ordered Ge₀.₅Si₀.₅P (space group #8) (+3% isotropic strain within the (010) plane) was studied in DFT-PBEsol, where its lattice constant a equals 6.709 Å, its lattice constant b equals 3.422 Å, its lattice constant c equals 6.731 Å, its density equals 3.880 g/cm³, its mean distance to the nearest neighbour equals 2.379 Å and its shortest distance from Si to its first shell of neighbours equals 2.347 Å.
ScGe₂TaO₆ (space group #225) (at a pressure of 4.5 GPa) was studied in DFT-PBEsol (remark: doubtful), where its hole mass (harmonic mean over directions) equals 1.531 m_e.